According to HISS, neutral tin on the gold site in Zr$_{6}$AuSn (Pm$\bar{3}$, no. 200) (32-atom cell) has an average DOS within approximately ±0.4 eV of the Fermi level of 0.657 states/eV per atom.

At the PET-MAD-S 1.6 (machine-learned potential) level, ZrNb2Mo2 (Cmcm) shows a polycrystalline shear modulus in the Voigt-Reuss-Hill approximation of 39.60 GPa, a VRH Young's modulus of 108.0 GPa, a ν$_{VRH}$ of 0.364, a v$_{L}$ (polycrystal) of 4.635 km/s, a shear sound speed (polycrystalline) of 2.143 km/s and an elastic Debye temperature θ$_{D}$ of 273.9 K.

According to PBEsol, the neutral hydrogen interstitial in Nb$_{2}$IrRh (P4/mmm, no. 123) (32-atom cell) has an average DOS within approximately ±0.4 eV of the Fermi level of 0.778 states/eV per atom.

According to r2SCAN, a germanium atom occupying a vanadium lattice site in aluminum vanadate (AlVO$_{4}$) (F$\bar{4}$3m, no. 216) (1 in 4) has an a of 7.954 Å, an average of the 4 shortest interatomic distances from the doping site of 1.719 Å and a ΔV/V (per-atom volumes) of 0.133 %.

At the r2SCAN level, ZrMoN2 (P31m) shows a calculated band gap E$_{g}$ of 0.15 eV.

At the OFR2 level, the neutral aluminum vacancy in SrMg$_{6}$Al$_{2}$ (P4/mmm, no. 123) (72-atom cell, from the pure elements) (remark: doubtful: it includes the strain energy of another functional's geometry) shows an E$_{form}$ of 0.75 eV.

According to rSCAN, Ga$_{4}$PBi$_{3}$ (P$\bar{4}$3m, no. 215) has a heat of formation of -0.07 eV/atom.

At the HISS level, an iodine atom occupying a tellurium lattice site (site 2 of 2) in a sheet of ordered MoS$_{1.4}$Se$_{0.2}$Te$_{0.4}$ (16.7% I) (remark: doubtful) shows a conduction band minimum below the vacuum level of 4.21 eV.

According to PBEsol, the (101) surface of Ca4La2As3O2 (I4/mmm) (13.3 Å film) has an average DOS within approximately ±0.2 eV of the Fermi level of 0.402 states/eV per atom.

At the LDA level, the neutral potassium vacancy in K$_{2}$AgCuF$_{6}$ (I4/mmm, no. 139) (30-atom cell, from the pure elements) (remark: doubtful: it includes the strain energy of another functional's geometry) shows an E$_{form}$ of 5.73 eV.

According to r2SCAN+D3(BJ), an isolated sheet of ZrTi$_{2}$Se$_{6}$ (C2/m, no. 12) (2 layers) has a conduction band minimum below the vacuum level of 5.47 eV.

At the r2SCAN level, ordered Hg$_{0.25}$Zn$_{0.75}$S (P$\bar{4}$3m, no. 215) shows an a of 5.520 Å.

At the PBEsol level, Pd2Hf3Si4 (C2/m) shows a heat of formation of -0.81 eV/atom.

According to PBEsol, neutral antimony on the arsenic site (site 2 of 3) in In$_{5}$AlAs$_{3}$Sb$_{3}$ (P3m1, no. 156) (36-atom cell, from the pure elements) has an E$_{form}$ of 0.23 eV.

According to MACE-MPA-0 (machine-learned potential), the (101) surface of Co$_{2}$CuAl$_{3}$ (P4/mmm, no. 123) (10.8 Å film) has a surface energy γ of 2.20 J/m^2.

At the SOGGA level, Pt$_{5}$Cu$_{6}$Zn (Immm, no. 71) (remark: doubtful: the average over energy may be far from the value at the Fermi level itself, and can even change the other way) shows an average DOS within approximately ±0.4 eV of the Fermi level of 0.670 states/eV per atom.